Relaxed structures from a DFT study of Se on Si's site at the Frank partial of interstitial type in Si (Fd-3m)

They can include metastable forms and reference structures, such as a clean host or a free molecule. Learned potentials proposed many of the starting structures, and made any amorphous part.

The defect in the dipole's cell (SeSi623), relaxed in r2SCAN:
624
Lattice="20.0514 -20.3168 -0.0005 20.2121 20.3168 -0.0013 0 0 15.3992" pbc="T T T"
Si 25.361 -12.377 0.016
Si 25.381 -10.03 0.048
Si 18.647 -9.763 0.018
Si 14.113 -9.177 0.007
Si 20.897 -9.006 0.034
Si 14.132 -6.782 0.042
Si 32.269 -3.843 0.009
Si 25.56 6.781 0.026
Si 18.795 9.022 0.032
Si 21.044 9.771 0.012
Si 14.335 12.408 0.016
Si 27.665 -9.489 0.086
Si 27.667 -7.098 0.092
Si 20.927 -6.653 0.067
Si 29.925 -6.484 0.092
Si 23.209 -5.956 0.08
Si 16.365 -5.903 0.063
Si 29.94 -4.056 0.107
Si 23.263 -3.579 0.108
Si 16.38 -3.522 0.109
Si 25.557 -2.859 0.121
Si 11.798 -2.816 0.118
Si 18.658 -2.739 0.113
Se 31.106 0.051 0.136
Si 21.032 2.75 0.107
Si 27.879 2.833 0.096
Si 23.31 3.53 0.091
Si 16.446 3.606 0.126
Si 23.324 5.91 0.051
Si 16.49 5.983 0.088
Si 9.774 6.571 0.123
Si 18.769 6.671 0.066
Si 12.037 7.154 0.107
Si 12.033 9.539 0.087
Si 14.319 10.064 0.05
Si 18.709 -0.367 0.174
Si 25.599 -0.44 0.185
Si 20.985 0.378 0.163
Si 14.16 2.897 0.157
Si 9.755 4.173 0.172
Si 27.889 0.346 0.268
Si 14.171 0.474 0.27
Si 11.911 -0.294 0.423
Si 8.305 -1.34 1.479
Si 6.018 -1.137 1.608
Si 5.955 1.125 1.665
Si 3.847 1.959 1.75
Si 37.792 1.977 1.748
Si 22.091 18.352 1.742
Si 19.735 -19.144 1.76
Si 6.389 -4.773 1.843
Si 8.506 -3.638 1.841
Si 35.958 -1.975 1.812
Si 33.884 -1.106 1.826
Si 33.975 1.152 1.766
Si 22.134 16.009 1.84
Si 19.943 19.16 1.766
Si 24.117 -16.057 1.875
Si 17.553 -15.998 1.851
Si 19.751 -15.204 1.865
Si 13.091 -13.208 1.884
Si 26.442 -13.242 1.94
Si 19.753 -12.871 1.902
Si 15.271 -12.233 1.899
Si 21.988 -12.139 1.92
Si 15.275 -9.876 1.93
Si 10.808 -9.588 1.894
Si 17.503 -9.017 1.946
Si 10.855 -7.206 1.889
Si 33.348 -4.733 1.917
Si 35.648 -4.261 1.888
Si 31.755 1.423 1.911
Si 31.213 3.674 1.867
Si 6.361 4.747 1.899
Si 33.327 4.786 1.858
Si 28.841 7.191 1.886
Si 22.192 9.03 1.938
Si 28.888 9.574 1.888
Si 24.421 9.885 1.918
Si 17.705 12.158 1.917
Si 24.431 12.243 1.885
Si 19.94 12.884 1.897
Si 26.616 13.216 1.866
Si 13.258 13.261 1.947
Si 19.94 15.215 1.859
Si 28.74 -10.422 2.014
Si 22.013 -9.802 1.955
Si 24.29 -9.167 1.974
Si 30.998 -7.455 2.007
Si 24.316 -6.801 2.002
Si 17.521 -6.655 1.982
Si 26.597 -6.171 2.022
Si 12.975 -6.039 1.97
Si 19.784 -5.878 1.995
Si 26.644 -3.759 2.047
Si 12.965 -3.6 2.032
Si 19.82 -3.513 2.03
Si 22.112 -2.781 2.036
Si 15.225 -2.739 2.041
Si 24.466 2.753 2.023
Si 19.878 3.53 2.028
Si 26.719 3.614 2.013
Si 19.911 5.894 1.993
Si 26.712 6.046 1.959
Si 13.102 6.215 2.035
Si 22.173 6.669 1.972
Si 15.383 6.832 2.01
Si 8.693 7.512 2.031
Si 15.406 9.195 1.976
Si 17.682 9.822 1.953
Si 10.951 10.473 2.009
Si 28.922 -3.09 2.09
Si 22.156 -0.405 2.078
Si 17.567 0.422 2.105
Si 24.439 0.356 2.101
Si 17.59 2.799 2.052
Si 10.787 3.162 2.131
Si 13.065 3.806 2.072
Si 15.301 -0.341 2.166
Si 28.857 -0.638 2.336
Si 10.871 0.722 2.423
Si 8.823 -0.067 3.343
Si 30.864 0.055 3.49
Si 5.04 -1.929 3.554
Si 7.147 1.597 3.589
Si 20.756 -18.342 3.694
Si 32.561 -1.59 3.656
Si 2.886 -1.159 3.66
Si 36.915 -1.144 3.735
Si 2.844 1.156 3.672
Si 36.93 1.169 3.735
Si 34.813 1.978 3.712
Si 18.986 18.347 3.723
Si 20.829 -15.999 3.787
Si 23.046 -15.26 3.804
Si 16.482 -15.216 3.789
Si 16.441 -12.897 3.823
Si 23.078 -12.945 3.842
Si 18.652 -12.092 3.834
Si 11.954 -10.24 3.823
Si 9.707 -6.549 3.804
Si 5.187 -4.22 3.76
Si 9.728 -4.157 3.789
Si 32.263 -3.877 3.834
Si 7.44 3.884 3.821
Si 29.965 4.165 3.804
Si 34.528 4.255 3.788
Si 29.983 6.553 3.811
Si 32.122 7.712 3.807
Si 25.576 9.179 3.847
Si 27.741 10.238 3.814
Si 21.052 12.112 3.825
Si 27.786 12.604 3.795
Si 23.264 12.919 3.807
Si 16.621 12.952 3.847
Si 23.23 15.24 3.769
Si 16.661 15.264 3.816
Si 18.876 16.007 3.789
Si 25.357 -12.384 3.865
Si 25.373 -10.039 3.897
Si 18.653 -9.753 3.869
Si 27.657 -9.505 3.936
Si 14.115 -9.17 3.857
Si 20.901 -9.003 3.884
Si 27.655 -7.121 3.944
Si 14.133 -6.777 3.892
Si 20.925 -6.653 3.917
Si 23.204 -5.962 3.931
Si 16.368 -5.901 3.911
Si 27.889 2.832 3.945
Si 23.307 3.532 3.941
Si 23.322 5.913 3.9
Si 16.489 5.982 3.937
Si 18.768 6.671 3.914
Si 25.556 6.789 3.879
Si 18.795 9.022 3.88
Si 12.032 9.54 3.933
Si 21.044 9.771 3.86
Si 14.32 10.058 3.901
Si 14.34 12.4 3.871
Si 29.918 -6.534 3.952
Si 29.942 -4.134 3.982
Si 23.248 -3.586 3.962
Si 16.382 -3.519 3.957
Si 25.534 -2.873 3.98
Si 11.797 -2.816 3.967
Si 18.662 -2.738 3.958
Si 18.717 -0.365 4.015
Si 20.998 0.379 3.998
Si 21.03 2.751 3.955
Si 14.158 2.897 4.005
Si 16.444 3.606 3.973
Si 9.753 4.171 4.021
Si 9.772 6.57 3.971
Si 12.035 7.155 3.955
Si 25.526 -0.453 4.077
Si 14.168 0.474 4.117
Si 27.786 0.318 4.203
Si 11.909 -0.295 4.27
Si 8.301 -1.341 5.329
Si 31.414 1.354 5.402
Si 6.013 -1.138 5.46
Si 5.942 1.124 5.519
Si 33.702 1.148 5.518
Si 19.809 -19.148 5.65
Si 35.869 -1.951 5.63
Si 33.762 -1.114 5.571
Si 3.829 1.955 5.61
Si 22.119 18.346 5.609
Si 19.981 19.158 5.642
Si 24.113 -16.061 5.727
Si 17.572 -15.989 5.712
Si 19.763 -15.198 5.721
Si 13.08 -13.208 5.732
Si 15.264 -12.233 5.749
Si 10.808 -9.582 5.747
Si 10.855 -7.203 5.74
Si 6.389 -4.775 5.695
Si 35.634 -4.25 5.731
Si 8.505 -3.639 5.692
Si 37.893 1.989 5.662
Si 31.19 3.653 5.706
Si 6.357 4.743 5.749
Si 33.308 4.785 5.714
Si 28.833 7.209 5.742
Si 28.884 9.586 5.742
Si 24.43 12.247 5.736
Si 26.617 13.214 5.719
Si 19.949 15.21 5.716
Si 22.143 16.004 5.695
Si 26.438 -13.247 5.79
Si 19.759 -12.867 5.757
Si 21.992 -12.139 5.772
Si 15.272 -9.876 5.781
Si 22.011 -9.804 5.807
Si 24.285 -9.175 5.825
Si 17.5 -9.019 5.797
Si 17.517 -6.657 5.833
Si 12.976 -6.037 5.82
Si 19.779 -5.881 5.845
Si 33.339 -4.737 5.758
Si 19.908 5.896 5.842
Si 26.71 6.049 5.808
Si 22.17 6.672 5.821
Si 22.191 9.033 5.788
Si 15.408 9.19 5.828
Si 17.684 9.816 5.806
Si 24.419 9.891 5.768
Si 17.71 12.15 5.773
Si 19.945 12.88 5.751
Si 13.253 13.256 5.793
Si 28.736 -10.431 5.865
Si 30.998 -7.481 5.865
Si 24.307 -6.812 5.853
Si 26.586 -6.192 5.873
Si 26.623 -3.784 5.897
Si 12.966 -3.599 5.881
Si 19.81 -3.517 5.881
Si 28.903 -3.14 5.942
Si 22.097 -2.785 5.889
Si 15.226 -2.738 5.889
Si 22.118 -0.408 5.937
Si 17.565 0.423 5.946
Si 17.586 2.8 5.9
Si 24.458 2.753 5.872
Si 19.872 3.532 5.875
Si 26.718 3.614 5.858
Si 13.065 3.806 5.921
Si 13.102 6.215 5.884
Si 15.384 6.828 5.86
Si 8.69 7.505 5.882
Si 10.951 10.455 5.863
Si 15.3 -0.341 6.01
Si 24.382 0.356 5.971
Si 10.787 3.161 5.98
Si 28.817 -0.7 6.21
Si 10.875 0.721 6.271
Si 8.827 -0.068 7.19
Si 30.853 0.057 7.208
Si 5.05 -1.931 7.415
Si 7.153 1.597 7.434
Si 32.538 -1.593 7.464
Si 2.898 -1.159 7.527
Si 36.826 1.168 7.537
Si 34.675 1.94 7.457
Si 20.768 -18.343 7.593
Si 20.83 -15.999 7.646
Si 16.465 -15.229 7.64
Si 5.189 -4.222 7.614
Si 9.729 -4.158 7.64
Si 36.86 -1.145 7.553
Si 2.853 1.154 7.553
Si 29.954 4.165 7.642
Si 34.51 4.229 7.63
Si 23.232 15.239 7.626
Si 18.869 16.01 7.634
Si 18.944 18.352 7.558
Si 23.046 -15.261 7.658
Si 16.429 -12.909 7.672
Si 23.076 -12.947 7.696
Si 25.355 -12.388 7.718
Si 18.642 -12.1 7.684
Si 11.953 -10.24 7.675
Si 25.369 -10.045 7.749
Si 18.646 -9.76 7.72
Si 14.113 -9.171 7.709
Si 20.894 -9.01 7.735
Si 14.131 -6.778 7.743
Si 9.708 -6.55 7.657
Si 32.247 -3.879 7.671
Si 7.441 3.884 7.67
Si 23.317 5.916 7.749
Si 29.981 6.552 7.657
Si 25.551 6.794 7.726
Si 32.118 7.712 7.658
Si 18.795 9.021 7.734
Si 25.574 9.182 7.695
Si 21.044 9.77 7.713
Si 27.742 10.236 7.673
Si 21.053 12.11 7.68
Si 14.338 12.397 7.717
Si 27.787 12.602 7.65
Si 23.266 12.918 7.662
Si 16.617 12.957 7.693
Si 16.653 15.27 7.657
Si 27.653 -9.514 7.787
Si 27.649 -7.133 7.795
Si 20.918 -6.659 7.767
Si 29.913 -6.552 7.803
Si 23.195 -5.97 7.781
Si 16.365 -5.902 7.762
Si 29.93 -4.157 7.834
Si 23.236 -3.594 7.811
Si 16.377 -3.522 7.808
Si 25.52 -2.884 7.828
Si 11.799 -2.816 7.818
Si 18.654 -2.74 7.81
Si 20.96 0.38 7.847
Si 21.02 2.752 7.802
Si 27.878 2.829 7.789
Si 23.295 3.537 7.785
Si 16.445 3.606 7.825
Si 16.489 5.983 7.789
Si 9.773 6.568 7.822
Si 18.769 6.67 7.767
Si 12.036 7.15 7.806
Si 12.034 9.533 7.787
Si 14.32 10.056 7.75
Si 25.498 -0.461 7.921
Si 18.693 -0.367 7.865
Si 14.159 2.898 7.856
Si 9.754 4.17 7.871
Si 27.756 0.306 8.041
Si 14.173 0.474 7.966
Si 11.914 -0.295 8.12
Si 31.397 1.344 9.141
Si 8.314 -1.34 9.181
Si 6.028 -1.138 9.314
Si 33.675 1.14 9.342
Si 33.735 -1.119 9.389
Si 5.968 1.124 9.373
Si 19.706 -19.146 9.5
Si 6.392 -4.776 9.547
Si 8.509 -3.639 9.543
Si 35.846 -1.947 9.47
Si 3.862 1.958 9.466
Si 37.753 1.971 9.509
Si 31.178 3.628 9.537
Si 22.133 16.008 9.544
Si 22.089 18.351 9.454
Si 19.94 19.16 9.483
Si 24.119 -16.057 9.579
Si 17.546 -16.003 9.564
Si 19.744 -15.209 9.573
Si 13.075 -13.224 9.579
Si 26.441 -13.245 9.642
Si 19.745 -12.878 9.608
Si 15.256 -12.242 9.6
Si 21.98 -12.147 9.623
Si 15.268 -9.884 9.631
Si 10.807 -9.59 9.601
Si 17.496 -9.024 9.648
Si 10.855 -7.208 9.593
Si 33.337 -4.74 9.593
Si 35.629 -4.247 9.575
Si 6.362 4.745 9.6
Si 33.295 4.766 9.561
Si 26.704 6.052 9.65
Si 28.842 7.185 9.602
Si 22.192 9.031 9.641
Si 28.888 9.568 9.599
Si 24.421 9.886 9.621
Si 17.704 12.158 9.623
Si 24.433 12.243 9.589
Si 19.94 12.884 9.6
Si 26.618 13.214 9.572
Si 13.252 13.255 9.638
Si 19.939 15.216 9.565
Si 28.737 -10.43 9.717
Si 22.003 -9.812 9.657
Si 24.278 -9.183 9.675
Si 30.997 -7.482 9.718
Si 24.297 -6.822 9.703
Si 17.514 -6.662 9.684
Si 26.576 -6.204 9.722
Si 12.975 -6.04 9.672
Si 19.775 -5.885 9.696
Si 26.605 -3.802 9.743
Si 12.965 -3.6 9.733
Si 19.805 -3.521 9.731
Si 22.09 -2.788 9.739
Si 15.225 -2.739 9.742
Si 24.44 2.753 9.712
Si 19.874 3.53 9.729
Si 26.693 3.624 9.688
Si 19.909 5.894 9.694
Si 13.103 6.215 9.736
Si 22.171 6.67 9.675
Si 15.383 6.832 9.712
Si 8.692 7.506 9.733
Si 15.406 9.196 9.681
Si 17.682 9.822 9.657
Si 10.951 10.455 9.715
Si 28.877 -3.156 9.777
Si 22.084 -0.411 9.774
Si 17.564 0.422 9.805
Si 24.331 0.357 9.795
Si 17.587 2.799 9.752
Si 10.789 3.162 9.831
Si 13.067 3.806 9.773
Si 15.299 -0.341 9.866
Si 28.764 -0.721 10.01
Si 10.881 0.722 10.122
Si 30.813 0.028 10.923
Si 8.837 -0.07 11.044
Si 5.045 -1.93 11.257
Si 32.495 -1.605 11.271
Si 7.167 1.597 11.291
Si 20.758 -18.343 11.405
Si 2.891 -1.159 11.364
Si 36.829 -1.143 11.402
Si 2.846 1.155 11.38
Si 36.698 1.165 11.421
Si 34.496 1.889 11.373
Si 18.92 18.358 11.409
Si 20.829 -16.001 11.49
Si 16.437 -15.251 11.491
Si 23.046 -15.259 11.506
Si 16.413 -12.927 11.524
Si 23.077 -12.946 11.544
Si 18.628 -12.111 11.536
Si 11.955 -10.253 11.526
Si 9.708 -6.55 11.507
Si 5.187 -4.22 11.461
Si 9.73 -4.158 11.491
Si 32.247 -3.887 11.505
Si 7.446 3.886 11.522
Si 29.952 4.091 11.496
Si 34.474 4.194 11.488
Si 30.001 6.503 11.514
Si 32.116 7.695 11.508
Si 25.577 9.175 11.549
Si 27.743 10.232 11.523
Si 21.051 12.111 11.527
Si 27.788 12.599 11.501
Si 23.264 12.919 11.509
Si 16.612 12.966 11.545
Si 23.23 15.24 11.472
Si 16.641 15.281 11.508
Si 18.858 16.015 11.485
Si 25.356 -12.386 11.567
Si 25.371 -10.041 11.599
Si 18.64 -9.769 11.57
Si 27.655 -9.508 11.638
Si 14.111 -9.177 11.559
Si 20.89 -9.014 11.585
Si 27.652 -7.125 11.646
Si 14.132 -6.782 11.594
Si 20.915 -6.664 11.619
Si 23.193 -5.972 11.631
Si 16.364 -5.904 11.613
Si 27.843 2.817 11.601
Si 23.302 3.532 11.642
Si 23.322 5.912 11.602
Si 16.49 5.982 11.639
Si 18.769 6.67 11.617
Si 25.557 6.784 11.58
Si 18.795 9.021 11.583
Si 12.034 9.539 11.639
Si 21.044 9.771 11.563
Si 14.318 10.067 11.604
Si 14.333 12.412 11.572
Si 29.913 -6.54 11.652
Si 29.932 -4.142 11.675
Si 23.233 -3.598 11.662
Si 16.379 -3.523 11.66
Si 25.515 -2.886 11.673
Si 11.799 -2.816 11.668
Si 18.656 -2.74 11.663
Si 25.424 -0.473 11.727
Si 18.703 -0.367 11.723
Si 20.976 0.378 11.711
Si 21.026 2.75 11.657
Si 14.16 2.897 11.707
Si 16.446 3.606 11.676
Si 9.757 4.173 11.722
Si 9.775 6.571 11.673
Si 12.038 7.154 11.658
Si 27.625 0.327 11.775
Si 14.173 0.474 11.82
Si 11.914 -0.295 11.972
Si 8.308 -1.342 13.03
Si 30.892 1.015 13.099
Si 6.021 -1.137 13.158
Si 33.676 -1.086 13.209
Si 5.958 1.125 13.215
Si 33.324 1.146 13.243
Si 19.738 -19.148 13.32
Si 35.8 -1.92 13.321
Si 3.848 1.958 13.302
Si 37.797 1.97 13.307
Si 22.095 18.349 13.296
Si 19.949 19.159 13.319
Si 24.118 -16.058 13.426
Si 17.555 -16.004 13.403
Si 19.75 -15.204 13.417
Si 15.233 -12.269 13.449
Si 10.808 -9.591 13.447
Si 10.855 -7.209 13.441
Si 6.39 -4.774 13.394
Si 35.616 -4.228 13.427
Si 8.507 -3.64 13.392
Si 31.089 3.415 13.406
Si 6.362 4.746 13.449
Si 33.226 4.684 13.407
Si 33.256 7.036 13.43
Si 28.851 7.176 13.443
Si 28.892 9.562 13.445
Si 24.431 12.243 13.437
Si 19.939 12.885 13.448
Si 26.616 13.216 13.418
Si 19.938 15.217 13.41
Si 22.134 16.007 13.391
Si 26.442 -13.244 13.491
Si 19.753 -12.872 13.454
Si 21.989 -12.136 13.471
Si 15.259 -9.902 13.48
Si 22.016 -9.798 13.506
Si 24.294 -9.16 13.525
Si 17.489 -9.033 13.497
Si 17.512 -6.667 13.534
Si 12.975 -6.04 13.521
Si 19.775 -5.886 13.547
Si 33.323 -4.706 13.457
Si 26.722 3.601 13.547
Si 19.91 5.894 13.544
Si 26.717 6.035 13.503
Si 22.173 6.669 13.524
Si 22.192 9.03 13.489
Si 15.406 9.195 13.528
Si 17.682 9.821 13.504
Si 24.42 9.886 13.47
Si 17.705 12.156 13.468
Si 13.246 13.28 13.497
Si 28.739 -10.425 13.567
Si 30.995 -7.468 13.568
Si 24.326 -6.79 13.551
Si 26.612 -6.15 13.568
Si 26.677 -3.723 13.586
Si 12.966 -3.6 13.583
Si 19.81 -3.521 13.583
Si 28.96 -2.994 13.581
Si 22.098 -2.786 13.592
Si 15.225 -2.739 13.592
Si 28.885 -0.452 13.632
Si 22.12 -0.409 13.642
Si 24.46 2.748 13.568
Si 17.589 2.799 13.603
Si 19.877 3.53 13.58
Si 13.067 3.806 13.623
Si 13.103 6.215 13.586
Si 15.383 6.832 13.561
Si 8.693 7.51 13.583
Si 10.952 10.465 13.566
Si 15.301 -0.342 13.717
Si 17.567 0.422 13.658
Si 24.386 0.352 13.671
Si 10.789 3.162 13.681
Si 10.877 0.722 13.972
Si 8.83 -0.068 14.891
Si 5.043 -1.929 15.104
Si 7.157 1.598 15.135
Si 34.574 1.902 15.097
Si 20.758 -18.341 15.245
Si 2.889 -1.158 15.209
Si 36.838 -1.141 15.239
Si 2.846 1.156 15.225
Si 36.759 1.171 15.205
Si 18.928 18.358 15.242
Si 20.831 -15.998 15.336
Si 16.448 -15.247 15.328
Si 5.185 -4.219 15.309
Si 9.729 -4.157 15.339
Si 32.778 -1.586 15.28
Si 29.962 4.102 15.345
Si 34.488 4.198 15.309
Si 27.787 12.601 15.346
Si 23.229 15.241 15.32
Si 16.646 15.277 15.347
Si 18.862 16.015 15.331
Si 23.048 -15.256 15.353
Si 16.421 -12.923 15.365
Si 23.082 -12.941 15.392
Si 18.635 -12.106 15.38
Si 11.955 -10.252 15.372
Si 9.707 -6.55 15.355
Si 7.443 3.885 15.37
Si 30 6.509 15.362
Si 32.12 7.696 15.359
Si 25.578 9.173 15.395
Si 27.742 10.235 15.364
Si 21.051 12.111 15.375
Si 23.264 12.919 15.358
Si 16.614 12.963 15.388
